First-principles data

[harmonic transition-state theory on RPBE//rev-vdW-DF2] the reaction Al(CH3)2Cl2* + Rh(CO)2* → Rh(CH3)(CO)2* + Al(CH3)Cl2* on Al/Rh-terminated RhAl(110) (remark: the saddle is only one stage's, and another may be higher; DFT didn't follow the whole path; the saddle is mainly another motion than the bond's breaking): log10 k_fwd (s⁻¹ per site, unit coverages) at 200 °C = 0.8, log10 k_fwd (s⁻¹ per site, unit coverages) at 300 °C = 2.5, log10 k_fwd (s⁻¹ per site, unit coverages) at 400 °C = 3.8, log₁₀(k_−1/s⁻¹), reverse step, per site with θ = 1 for each reacting adsorbate, T = 300 °C = 3.2
[HSE06-D3(BJ)//r2SCAN+rVV10] (10-10) surface of GaN with one OH bonded to each outermost gallium atom and one H to each outermost nitrogen atom, etch step *Ga + *NH + HCl(g) + H2O(g) → *Ga-Cl + *NH-H + H2O(g) (HCl splitting its H-Cl bond over Ga and NH, with H2O as the proton's relay), in-plane cell area of 0.99 nm²: position of the slab's lowest empty electronic level after the step and loss of any gaseous product (vacuum level set to zero) = -3.64 eV
[r2SCAN+rVV10] Ti-doped antipolar orthorhombic Pbca ZrO2 with 6.25% of the cation sites occupied by Ti, εxx = εyy = 0% referred to the polar phase's (111) plane, this phase's own lowest-energy orientation, one SQS realization, Zr30Ti2O64: effective CN of Ti = 6.4, average first-shell bond length of Ti = 2.046 Å, effective CN of Zr = 6.8, average first-shell bond length of Zr = 2.150 Å, effective CN of O = 3.4, average first-shell bond length of O = 2.139 Å
[LC-ωPBE] a C dangling bond (backed by three C, a C on a Si site of the top layer) near the interface of SiO2 on the polar faces of 4H-SiC (model 4), 0.9 Å into the 4H-SiC from interface 1, the Si face, (0001), of 4H-SiC against SiO2, total charge 0, reaction: among the atoms of C• + NH3, a step that breaks Si-N and forms C-N (remark: one path at one site in one model; a more direct path may be much lower; not checked against measurements): forward activation energy = 1.19 eV
[DFT (r2SCAN)] TiC (Fm-3m), interstitial H, most stable site, H next to 1 C: shortest hydrogen-carbon distance = 1.14 Å, separation of the hydrogen atom from the closest ideal H-neighboring carbon lattice site = 1.09 Å
[RPBE] Σ7 (321)[-111] symmetric tilt grain boundary in fcc Al, cutoff 450 eV, 52-site bicrystal, shortest transverse dimension 4.9 Å, GBs spaced 14 Å, strained in tension along the normal at 0 K with transverse lattice vectors frozen (remark: not checked against measurements; usually a few % past an instability): ideal tensile strength σ_max (peak normal stress) = 8.1 GPa
[DFT (r2SCAN)] a-In–Ga–Zn–O with cation ratio In:Ga:Zn = 4:2:3, O atom (bonded to 2 In and 2 Ga; 2.85 Å from the defect) at interstitial H (charge -1; as H on metal; nearest metals Zn at 1.6 Å, Zn at 2.0 Å, Ga at 2.5 Å, In at 3.2 Å and In at 3.2 Å) (remark: such values missed their lab check; a learned potential made the glass; usually not the lowest form at this charge): nuclear quadrupole coupling constant C_Q of ¹⁷O = 3.29 MHz, electric-field-gradient (EFG) asymmetry η = 0.57
[r2SCAN+rVV10] atomic O adsorbed on hydroxylated monoclinic ZrO2(-111) (bridging OH: 4.5 nm⁻²), coverage of 0.75 nm⁻² (remark: a bond of the surface opens): q_ads (Bader, net) = -0.74 e, VL shift upon adsorption = 0.02 eV, absolute Hirshfeld spin moment of the adsorbate = 0.00 μ_B